Simulation summary

wurtzite AlN doped with Mg on 6.25% of cation sites and charge-compensated by vacancies on 2.08% of the N sites, 0 GPa, Al45Mg3N47 quasirandom supercell, single configuration, one polar domain / PBEsol (remark: not checked against measurements) / elastic stiffness C11 343 GPa / elastic stiffness C12 130 GPa / elastic stiffness C13 104 GPa / elastic stiffness C33 309 GPa / elastic stiffness C44 101 GPa
polar o-Hf0.5Zr0.5O2 with 6.25% of the cations replaced by Ti, (111) film with ε_xx = ε_yy = +1% in the film plane, one quasirandom Hf15Zr15Ti2O64 supercell, monodomain, index 1 for the long axis, index 3 for the polarization direction relative to fluorite / PBEsol (remark: not checked against measurements) / elastic stiffness C11 277 GPa / elastic stiffness C22 357 GPa / elastic stiffness C33 355 GPa / elastic stiffness C23 106 GPa / elastic stiffness C13 68 GPa / elastic stiffness C12 95 GPa
wurtzite ZnO with Li on 16.7% of the cation sites and Sc on 16.7% of the cation sites, stress-free, one quasi-random Zn32Li8Sc8O48 cell, single domain / r2SCAN+rVV10 (remark: not checked against measurements) / elastic stiffness C11 171 GPa / elastic stiffness C12 112 GPa / elastic stiffness C13 98 GPa / elastic stiffness C33 129 GPa / elastic stiffness C44 42 GPa
Y-substituted wurtzite Al0.83Sc0.17N (4.17% cation-site substitution), 0 GPa, Al38Sc8Y2N48 quasirandom supercell, single configuration, one polar domain / HSE06 (remark: not checked against measurements) / elastic stiffness C11 333 GPa / elastic stiffness C12 144 GPa / elastic stiffness C13 126 GPa / elastic stiffness C33 271 GPa / elastic stiffness C44 103 GPa
polar Pca2₁ phase of Hf0.5Zr0.5O2 with 6.25 cat.% Sc and compensating vacancies on 1.56% of O sites, (111) film with ε_xx = ε_yy = -3% in the film plane, one quasirandom Hf15Zr15Sc2O63 supercell, monodomain, index 1 for the long axis, index 3 for the polarization direction relative to fluorite / LDA (remark: not checked against measurements) / elastic stiffness C11 441 GPa / elastic stiffness C22 417 GPa / elastic stiffness C33 391 GPa / elastic stiffness C23 150 GPa / elastic stiffness C13 169 GPa / elastic stiffness C12 211 GPa
polar o-Hf0.5Zr0.5O2 with 18.8% of the cations replaced by Sn, fully relaxed, one Hf13Zr13Sn6O64 special quasirandom structure (SQS), single-domain, x_1 along the long axis and x_3 along P, with P referenced to fluorite / r2SCAN (remark: not checked against measurements) / elastic stiffness C11 185 GPa / elastic stiffness C22 366 GPa / elastic stiffness C33 349 GPa / elastic stiffness C23 107 GPa / elastic stiffness C13 20 GPa / elastic stiffness C12 73 GPa
Zr-doped wurtzite AlN with Zr on 6.25% of cation sites and charge-compensating vacancies on 2.08% of cation sites, (0001) film, +1% epitaxial strain, one Al44Zr3N48 SQS supercell, single-domain state / LDA (remark: not checked against measurements) / elastic stiffness C11 344 GPa / elastic stiffness C12 135 GPa / elastic stiffness C13 116 GPa / elastic stiffness C33 277 GPa / elastic stiffness C44 113 GPa
polar Pca2₁ phase of ZrO2 with 3.12 cat.% Sr and 3.12 cat.% W, fully relaxed, one Zr30SrWO64 special quasirandom structure (SQS), single-domain, x_1 along the long axis and x_3 along P, with P referenced to fluorite / HSE06 (remark: not checked against measurements) / elastic stiffness C11 264 GPa / elastic stiffness C22 373 GPa / elastic stiffness C33 365 GPa / elastic stiffness C23 118 GPa / elastic stiffness C13 68 GPa / elastic stiffness C12 99 GPa